{"formula": "Mg3BN3", "sg": "P4/mmm", "case": "-0.75% biaxial strain in the (100) plane", "xc": "r²SCAN", "total energy per atom referenced to zero strain [meV atom⁻¹]": 1.411, "⟨σ∥⟩ (tension positive) [GPa]": -2.638}
{"formula": "TiVO4", "sg": "Pmc21", "case": "-0.75% biaxial strain in the (001) plane", "xc": "SevenNet-0 (machine-learned potential)", "total energy per atom referenced to zero strain [meV atom⁻¹]": 0.600, "⟨σ∥⟩ (tension positive) [GPa]": -0.733}